When a free-standing 2D crystal of 1T-hafnium diselenide (P$\bar{3}$m1, No. 164) (5-layer slab) is calculated with HSE06@PBE, the electron affinity is 4.76 eV.

We ran SCAN on a (11$\bar{2}$0)-oriented surface of In$_{3}$Ga$_{2}$As$_{3}$Sb$_{2}$ (R3m, No. 160) (film thickness 8.8 Å) and found that its electron affinity is 4.05 eV.

When InN (P63mc) is measured, the electron affinity is 5.8 eV. When a (11$\bar{2}$0)-oriented surface of indium nitride (InN) (film thickness 5.4 Å) is calculated with PBE+D3(BJ), the electron affinity is 4.78 eV.

When ZrO2 (phase not stated) is measured, the electron affinity is 2.5 eV. When a (001)-oriented surface of monoclinic zirconia (P2$_{1}$/c, No. 14) (film thickness 5.3 Å) is calculated with HSEsol (remark: doubtful: the cells may differ in a second way, such as a distortion that only some of them made, so their differences needn't come from the stated change), the electron affinity is 2.72 eV.

When a (100)-oriented surface of FeB-type titanium monosilicide (Pnma, No. 62) (film thickness 6.5 Å) is calculated with r2SCAN meta-GGA, the electron affinity is 2.91 eV.

When a (001)-oriented surface of cadmium arsenide (CdAs) (Pbca, No. 61) (film thickness 4.1 Å) is calculated with PBE+D4, the electron affinity is 3.39 eV.

When a sheet of 1T-HfS2 (P-3m1) (5 layers) is calculated with HSE06@PBE, the electron affinity is 4.88 eV.

When the (11-20) surface of Cd2SeTe (P3m1) (6.6 Å film) is calculated with DFT-LDA, the electron affinity is 4.14 eV.